Calculated properties

RuGa6 in Cmcm, #63 by r2SCAN meta-GGA -> Ru 4d orbital occupancy per atom 7.5, DOS-weighted average of E − E_F over occupied Ru 4d states -2.96 eV, Ga 4s orbital occupancy per atom 1.1, DOS-weighted average of E − E_F over occupied Ga 4s states -6.46 eV, Ga 4p orbital occupancy per atom 1.9, DOS-weighted average of E − E_F over occupied Ga 4p states -4.65 eV
C16H12Br2CuN4 in P-1 by r2SCAN+rVV10 -> Cu 3d orbital occupancy per atom 9.3, occupied Cu 3d band centre relative to the VBM -2.55 eV, C 2p orbital occupancy per atom 2.7, occupied C 2p band centre relative to the VBM -5.48 eV, N 2p orbital occupancy per atom 3.3, occupied N 2p band centre relative to the VBM -5.65 eV
PdCu5Zn6 in Cmmm, #65 by r2SCAN meta-GGA -> Pd 4d orbital occupancy per atom 9.6, DOS-weighted average of E − E_F over occupied Pd 4d states -3.47 eV, Cu 3d orbital occupancy per atom 9.8, DOS-weighted average of E − E_F over occupied Cu 3d states -3.34 eV, Zn 3d orbital occupancy per atom 10, DOS-weighted average of E − E_F over occupied Zn 3d states -7.70 eV
Ca3Ni3Ga in Cmcm by r2SCAN meta-GGA -> Ni 3d orbital occupancy per atom 9.0, DOS-weighted average of E − E_F over occupied Ni 3d states -1.66 eV, Ga 4s orbital occupancy per atom 1.5, DOS-weighted average of E − E_F over occupied Ga 4s states -6.63 eV, Ga 4p orbital occupancy per atom 2.9, DOS-weighted average of E − E_F over occupied Ga 4p states -2.61 eV
ScHf2Co in Pnma, #62 by r2SCAN meta-GGA -> Sc 3d orbital occupancy per atom 1.8, DOS-weighted average of E − E_F over occupied Sc 3d states -1.53 eV, Hf 5d orbital occupancy per atom 3.1, DOS-weighted average of E − E_F over occupied Hf 5d states -1.83 eV, Co 3d orbital occupancy per atom 7.9, DOS-weighted average of E − E_F over occupied Co 3d states -2.04 eV
RbNaSO4 in P2_1/m, #11 by r2SCAN meta-GGA -> Rb 4p orbital occupancy per atom 6.0, occupied Rb 4p band centre relative to the VBM -8.49 eV, S 3p orbital occupancy per atom 1.2, occupied S 3p band centre relative to the VBM -5.76 eV, O 2p orbital occupancy per atom 5.0, occupied O 2p band centre relative to the VBM -2.52 eV
MnTh2N4 in I4/mmm, #139 by r2SCAN meta-GGA -> Mn 3d orbital occupancy per atom 5.0, occupied Mn 3d band centre relative to the VBM -3.64 eV, Th 6d orbital occupancy per atom 1.6, occupied Th 6d band centre relative to the VBM -3.36 eV, Th 5f orbital occupancy per atom 0.6, occupied Th 5f band centre relative to the VBM -2.20 eV
La3Cu4Al4 in I-43m, #217 by r2SCAN meta-GGA -> La 5d orbital occupancy per atom 2.3, DOS-weighted average of E − E_F over occupied La 5d states -1.81 eV, La 4f orbital occupancy per atom 0.1, DOS-weighted average of E − E_F over occupied La 4f states -1.55 eV, Cu 3d orbital occupancy per atom 9.7, DOS-weighted average of E − E_F over occupied Cu 3d states -3.30 eV